Simulation summary

tungsten vacancy near the interface of amorphous Al2O3 on monolayer WSe2, interface 2, 3.2 Å into the single-layer WSe2, bonded to 6 Se by TASK (remark: one site in one model; includes a wider rearrangement of the stack; the carrier is trapped on other atoms nearby; not converged with the cell's size; a broken-symmetry spin state; the same calculation in HSE06 missed its lab check) => trap energy above the valence band of 1L WSe2, -1/-3 transition 1.18 eV